trigonal niobium digermanide (No. 153), neutral niobium monovacancy (V$_\text{Nb}$), 27-atom supercell, Nb-rich conditions; vdW-DF-cx (remark: doubtful: it includes the strain energy of another functional's geometry); formation energy 2.74 eV
ordered AlTe$_{0.5}$Se$_{0.5}$, neutral selenium monovacancy (V$_\text{Se}$) in a sheet, 36 atoms per supercell, pure elements as reference; PBEsol; formation energy 3.60 eV
tetragonal ordered Hf$_{0.25}$Ti$_{0.75}$N (No. 123), neutral hafnium monovacancy (V$_\text{Hf}$), 32 atoms per supercell, pure elements as reference; PBEsol (remark: doubtful); formation energy 3.80 eV
K2PdCl4 (P4/mmm), neutral K vacancy, under +0.75% of biaxial strain in the (001) plane, 28-atom cell, from the pure elements; vdW-DF-cx; formation energy 5.19 eV
rhombohedral AsGaInN (No. 160), neutral gallium monovacancy (V$_\text{Ga}$), 28 atoms per supercell, pure elements as reference; optB88-vdW (remark: doubtful: it includes the strain energy of another functional's geometry); formation energy 1.67 eV
monoclinic cesium dihydrogen phosphate (No. 11), neutral cesium monovacancy (V$_\text{Cs}$), 32 atoms per supercell, pure elements as reference; PBEsol; formation energy 5.49 eV
marcasite iron(II) disulfide (No. 58), neutral hydrogen in an interstitial position (H$_\text{i}$), 48-atom supercell, Fe-rich conditions; r²SCAN+rVV10 (remark: doubtful: it includes the strain energy of another functional's geometry); formation energy 2.31 eV
tetragonal ordered ZrVGe$_{0.5}$Si$_{0.5}$ (No. 99), neutral native vanadium interstitial, 24 atoms per supercell, pure elements as reference; PBEsol (remark: doubtful); formation energy 4.31 eV